methylated amorphous SiO2 (a model of SiOCH), with 2.8 Si-CH3 and 1.4 OH per nm², reaction Ru(tmm)(CO)3 → Ru(tmm)(CO)2* + CO (Ru(tmm)(CO)3 = tricarbonyl(trimethylenemethane)ruthenium) at a full inhibitor layer of octylphosphonic acid (bound by OctPO3H2 + OH* → PC8H18O3* + H2O; 0.7 per nm²), 1.45 nm² cell by r²SCAN+rVV10 (remark: not checked against measurements; a spectator ligand has slipped on or left its metal; from a constrained structure, not a true saddle; one patch of a glass that a learned potential made; the constraint may raise the top; the slab may have a lower form; the true top may be higher) -> apparent activation energy relative to the separated reactants 1.79 eV, ETS − EIS, with the adsorbed state as initial state (IS) 2.42 eV, inhibitor-induced shift in transition-state energy (inhibited minus uninhibited surface, each at its best site) 0.59 eV
amorphous oxide with a metal composition of In:Ga:Zn = 3:1:2, Zn atom (neighbours O at 1.90, 1.93, 1.98 and 2.00 Å; nearest metal In at 2.74 Å; 3.99 Å from the defect) at interstitial H (charge +1; as a hydroxyl; nearest metals In at 2.6 Å, In at 2.6 Å, In at 2.7 Å, Ga at 2.8 Å and Ga at 2.9 Å) by LAK on r²SCAN geometries (remark: such values missed their lab check; a learned potential made the glass) -> C_Q(⁶⁷Zn) -20.1 MHz, EFG tensor asymmetry 0.31
gaseous CFBr2I, name: dibromofluoroiodomethane by PBE0-D3(BJ)//ωB97X-D3(BJ) (remark: not checked against measurements) -> electron affinity at the fixed neutral geometry 0.88 eV, adiabatic electron affinity (AEA) 1.81 eV, first VDE of the corresponding monoanion 2.78 eV
amorphous HfO2 with 6.7 OH/nm², reaction O-[C5H13O2Si]* + Hf(OtBu)4 → O-Hf(OtBu)3* + [C5H13O2Si]OtBu* (Hf(OtBu)4 = tetrakis(tert-butoxo)hafnium) at a full inhibitor layer of trimethoxy(propyl)silane (bound by Si(nPr)(OMe)3 + H* → SiC5H13O2* + CH4O; 2.5 per nm²), 1.19 nm² surface unit cell, gas-phase pressure of 10 Pa by transition-state theory on HSE06-D3(BJ)//r²SCAN+rVV10 (remark: not checked against measurements; a higher saddle may lie on the way; an unconfirmed saddle; crowded by its periodic images; one patch of a glass that a learned potential made; other bonds change too; the product can fall back, so it assumes a further step that takes 1 s; with estimated vibrations) -> log10 of the site-normalised net rate (s⁻¹) at 150 °C, parallel reactions not considered -38.7, log10 of the site-normalised net rate (s⁻¹) at 250 °C, parallel reactions not considered -35.3, log10 of the site-normalised net rate (s⁻¹) at 350 °C, parallel reactions not considered -33.0
O-precovered Ru(0001) (0.25 ML, hcp sites, 2×2), O atom (bonded to N) of intact adsorbed NO, θ = 0.99 nm⁻² by RPBE ΔSCF on r²SCAN+rVV10 geometries -> EB(O 1s) (EF = 0, calibrated to one experimental line) 532.22 eV
amorphous oxide with a metal composition of In:Ga:Zn = 1:1:4, O atom (bonded to 2 Ga and 1 Zn at 1.84 to 2.04 Å), sample 3, generated by quenching, no defect introduced by r²SCAN (remark: such values missed their lab check; a learned potential made the glass) -> ¹⁷O NMR quadrupolar coupling parameter C_Q 4.86 MHz, EFG tensor asymmetry 0.12
low-density non-crystalline InGaZnO4 (mass density 5.24 g/cm³), Zn atom (bonded to 3 O; to 4 O without the defect; 2.18 Å from the defect) at an O vacancy (charge 0; the missing O was bonded to 2 Ga and 1 Zn; nearest metals Ga at 1.4 Å, Ga at 1.6 Å, Zn at 2.2 Å, Ga at 3.3 Å and In at 3.3 Å) by LAK on r²SCAN geometries (remark: such values missed their lab check; a learned potential made the glass) -> C_Q(⁶⁷Zn) 46.6 MHz
O–P pair (neutral atoms, isolated), lowest electronic state found, unrestricted calculation by scalar-relativistic r²SCAN -> excess of α over β electrons at an interatomic distance of 0.8 Å 1, excess of α over β electrons at an interatomic distance of 0.9 Å 1, excess of α over β electrons at an interatomic distance of 1 Å 1, excess of α over β electrons at an interatomic distance of 1.1 Å 1, excess of α over β electrons at an interatomic distance of 1.2 Å 1, excess of α over β electrons at an interatomic distance of 1.3 Å 1
gas-phase reaction SnI4 + HF → SnFI3 + HI by ωB97M-V//PBE0-D3(BJ) (remark: not checked against measurements) -> ΔH_rxn at 298 K 50.2 kJ mol⁻¹, Gibbs free energy of reaction at 298 K and 1 bar 43 kJ mol⁻¹, Gibbs free energy of reaction at 500 K and 1 bar 37 kJ mol⁻¹, Gibbs free energy of reaction at 700 K and 1 bar 31 kJ mol⁻¹
gas-phase ligand exchange Ti(N(CH3)2)4 + Si2H6 → TiH(N(CH3)2)3 + CH3N(CH3)SiH2SiH3 by r²SCAN-D4//ωB97X-D3(BJ) (remark: not checked against measurements) -> ΔrH(298 K) 63.1 kJ mol⁻¹
monoclinic ZrO2 [P21/c], interstitial Co, with the pure elements as reservoirs by HSE06 (remark: a lower state may be missing; a hybrid suits this metal reservoir poorly; not checked against measurements) -> formation energy (EF = Eg/2) 0.76 eV, q minimizing the formation energy E_f(q) at EF = Eg/2 above the VBM 2 e, formation energy in the +3 charge state with the Fermi level at the valence band maximum -5.76 eV, formation energy in the +2 charge state with the Fermi level at the valence band maximum -4.50 eV, formation energy in the +1 charge state with the Fermi level at the valence band maximum -1.40 eV, formation energy in the 0 charge state with the Fermi level at the valence band maximum 3.02 eV
polar Pca2₁ phase of HfO2 with 3.12 cat.% Ca and compensating vacancies on 1.56% of O sites, (111) film, biaxial strain ε = +2%, one quasi-random cation arrangement in a Hf31CaO63 cell by PBEsol (remark: not checked against measurements) -> ⟨ε^S⟩, static relative permittivity 24.7, clamped out-of-plane dielectric constant of the film (static) 23.2, average ion-clamped dielectric constant ε∞ 5.06, static dielectric constant along the long a axis at fixed strain 21.3, b-axis static k value at fixed strain 26.8, static dielectric constant along the polar c axis at fixed strain 25.9
B–O pair (neutral atoms, isolated), lowest-lying state found, rV(r)/(Z_1Z_2) in atomic units by scalar-relativistic r²SCAN (remark: not checked against measurements) -> screening function at r = 0.25 Å 0.273, screening function at r = 0.3 Å 0.220, screening function at r = 0.35 Å 0.182, screening function at r = 0.4 Å 0.154, screening function at r = 0.45 Å 0.131, screening function at r = 0.5 Å 0.110
Al(CH3)I2 adsorbed on Mo(111) by detailed balance with unit sticking on rev-vdW-DF2 (remark: this method missed its lab check on binding energies) -> common logarithm of the desorption rate coefficient k_des in s⁻¹ at 200 °C -24.1, common logarithm of the desorption rate coefficient k_des in s⁻¹ at 300 °C -16.8, common logarithm of the desorption rate coefficient k_des in s⁻¹ at 400 °C -11.6
AlH(CH3)2F adsorbed on Al/Rh-terminated RhAl(110) by rev-vdW-DF2 (remark: a pose with a barely broken bond is lower; some starts fell apart, so it may be short-lived) -> r(Al–H) within the adsorbate 1.98 Å
one Si atom filling a monovacancy 1.9 Å beneath the Pd(100) surface by RPBE on rescaled rev-vdW-DF2 geometries (remark: the same calculation in rev-vdW-DF2 missed its lab check on pure metals) -> energy to replace one palladium atom with silicon using the elemental solids as reservoirs -1.95 eV, segregation energy relative to the equivalent site 3.9 Å below the surface (negative if this site is favored) -0.08 eV
Ir [Fm-3m], substrate-free layer, 1.09 nm thick, parallel to the (110) plane, slab of 8 atomic layers, ordered F adlayer (9.5 atoms/nm²) on the top surface, 300 K, transport along [1-10] by PBEsol + non-self-consistent spin-orbit coupling on rescaled r²SCAN geometries (remark: not checked against measurements; functionals differ widely on its moments) -> ballistic conductance per unit width at E − EF = -0.2 eV 16.0 G₀/nm, ballistic conductance per unit width at E − EF = -0.1 eV 16.3 G₀/nm, ballistic conductance per unit width at E − EF = +0.1 eV 17.8 G₀/nm, ballistic conductance per unit width at E − EF = +0.2 eV 18.2 G₀/nm
wurtzite AlN [P63mc], C on Al's site, charge -2, spin 1/2, about Cs symmetry, nucleus: N with 1 C at 1.53 Å and 3 Al at 1.88 to 1.95 Å, 1.53 Å from the atom with the most spin, mean of 2 alike by DD-PBE0 on HSE06 geometries (remark: this charge is never the stable one) -> a_iso(¹⁴N) 0.77 MHz, nitrogen-14 anisotropic hyperfine parameter (A∥ − a)/2 3.24 MHz, CQ(¹⁴N) 2.81 MHz, spin-up minus spin-down electron count in the atom's Voronoi cell 0.059 electrons
aqueous cleavage of the Si-O bond of Si(CH2CH2CF3)(OH)2-OSiH3 (a cluster model of a low-k film or a silane's monolayer) by F⁻, associative attack at 1 molar etchant, with 3 more water molecules included explicitly by LC-ωPBE-D3(BJ)/SMD//B3LYP-D4 (remark: this method missed its lab check) -> Gibbs free energy of the reactant complex relative to the separated reactants at 25 °C 25.4 kJ mol⁻¹, ΔG_TS1 relative to the sum of the isolated reactants (Si–F bond making, T = 25 °C) 57.5 kJ mol⁻¹, G(adduct intermediate) − G(separated reactants) at 25 °C 49.4 kJ mol⁻¹, Gibbs energy at 25 °C of the second transition state, where the silicon–oxygen bond breaks, referenced to infinitely separated reactants 76.2 kJ mol⁻¹, free energy of the product complex with respect to the isolated reactants at 25 °C 49.9 kJ mol⁻¹
hydroxyl-terminated α-Al2O3(0001) (15.3 μ-OH/nm²), band of the bend of OH bonded to two Al (the highest in wavenumber of 4 such; one mode per cell) at the reacting site after the step O-H* + MoOCl4 → O-MoOCl3* + HCl, simulation cell of 1.4 nm² by rev-vdW-DF2 (remark: not checked against measurements; the product may have lower forms) -> IIR per cell (E ⊥ surface) 17 km/mol
SiHOCH3(ads) → CH3O(ads) + SiH(ads) on HfSi(210) (Si termination, cell axes b < c < a) by rev-vdW-DF2 (remark: not checked against measurements) -> reaction energy with each species adsorbed separately 0.12 eV
initially bare Si0.5Ge0.5(100), with buckled dimers (p(2×2)), after adsorbing 16.3 F per nm², removal of one surface atom as GeF4(g), cell area 1.23 nm² by rev-vdW-DF2//r²SCAN+rVV10 (remark: not checked against measurements; a rebuilt layer, which a real surface needn't reach; an upper bound; one random arrangement of the alloy) -> energy cost of removal at the easiest site found, with any ligands abstracted from the surface 4.39 eV
CH2CCC on the Ni/Si-terminated NiSi(111) surface at an initial Si adatom coverage of 13.0 nm⁻², A = 1.16 nm² by optB88-vdW//rev-vdW-DF2 (remark: the same calculation in rev-vdW-DF2 missed its lab check on clean surfaces; the surface itself rearranges) -> formation energy (reference species: CH4(g), H2(g)) 6.02 eV, ΔE_ads relative to the clean surface (positive = weaker adsorption) 1.03 eV
superlattice of alternating (001) layers of anatase TiO2 and HfO2, 1 and 1 cation planes in turn, stress-free, space group C2, the ideal anatase cell's axes a ≤ b by LDA (remark: not checked against measurements) -> average polar displacement of Ti along a 0.086 Å, mean Ti polar displacement ⟨ub⟩ 0.086 Å, avg. Ti polar shift ∥ c 0.000 Å
gaseous Ru(allyl)I, name: (allyl)iodoruthenium by binary-encounter-Bethe (BEB) theory on Hartree-Fock orbitals with an ωB97M-V threshold (remark: not checked against measurements; Hartree-Fock's electronic state may differ from DFT's) -> Maxwellian electron-impact ionization rate coefficient at Te = 2 eV 1.1e-15 m³/s, Maxwellian electron-impact ionization rate coefficient at Te = 3 eV 6.8e-15 m³/s, Maxwellian electron-impact ionization rate coefficient at Te = 5 eV 3.4e-14 m³/s, Maxwellian electron-impact ionization rate coefficient at Te = 10 eV 1.5e-13 m³/s
amorphous oxide with a metal composition of In:Ga:Zn = 2:3:1, O atom (bonded to 3 In and 1 Ga at 1.93 to 2.41 Å), sample 2, generated by quenching, no defect introduced by r²SCAN with semicore states (remark: such values missed their lab check; a learned potential made the glass) -> ¹⁷O NMR quadrupolar coupling parameter C_Q 1.36 MHz
Cl⁻ production by DEA to gas-phase InCl(NH2)2 with In(NH2)2 as the neutral fragment by B2GP-PLYP-D3(BJ)//ωB97X-D3(BJ) (remark: not checked against measurements) -> thermodynamic threshold energy at 0 K 0.49 eV
amorphous oxide with a metal composition of In:Ga:Zn = 1:3:6, O atom (bonded to 2 Ga and 1 Zn at 1.84 to 1.95 Å), sample 2, generated by quenching, no defect introduced by HSE06 on r²SCAN geometries (remark: such values missed their lab check; a learned potential made the glass) -> ¹⁷O NMR quadrupolar coupling parameter C_Q 4.95 MHz
the aqueous cleavage of the Si-C bond of Si(OH)F2-CH3 (a cluster model of a low-k organosilicate) by OH⁻, 3 further explicit waters, etchant at 1 mol/L, associative path by r²SCAN-D4/SMD//B3LYP-D4 (remark: this method missed its lab check; the change with temperature is unreliable) -> log10 of the per-bond transition state theory rate in s⁻¹ at 80 °C in 1 M etchant -7.0
Ce-doped polar orthorhombic Hf0.5Zr0.5O2 (Pca2₁) with Ce on 6.25% of cation sites, (001)-oriented film, ε = -1% (biaxial), one Hf15Zr15Ce2O64 special quasirandom structure, monodomain, x1 along the long cell axis, x3 along P referenced to fluorite by r²SCAN+rVV10 (remark: not checked against measurements) -> piezoelectric stress constant e33 -1.30 C m⁻², piezoelectric stress constant e31 -1.16 C m⁻², piezoelectric stress constant e32 -1.65 C m⁻², piezoelectric stress constant e15 -0.10 C m⁻², piezoelectric stress constant e24 0.75 C m⁻²
the reaction CFCOH* → CFCO* + H* on Cu(111) by harmonic transition-state theory on optB88-vdW//rev-vdW-DF2 (remark: the same calculation in rev-vdW-DF2 missed its lab check on barriers) -> 200 °C forward rate constant, log10(k/s⁻¹) -0.2, 300 °C forward rate constant, log10(k/s⁻¹) 2.2, 400 °C forward rate constant, log10(k/s⁻¹) 3.9, log10 of the reverse rate constant in s⁻¹ at 300 °C, per site at unit coverages 4.0, log10 of the reactive sticking coefficient at 300 °C 0.0
amorphous oxide with a metal composition of In:Ga:Zn = 1:2:1, Ga atom (bonded to 4 O; 3.68 Å from the defect) at interstitial H (charge +1; as a hydroxyl; nearest metals Zn at 2.4 Å, Zn at 2.5 Å, Zn at 2.7 Å, Ga at 3.1 Å and Ga at 3.1 Å) by LAK on r²SCAN geometries (remark: such values missed their lab check; a learned potential made the glass) -> NQCC C_Q for Ga-71 9.2 MHz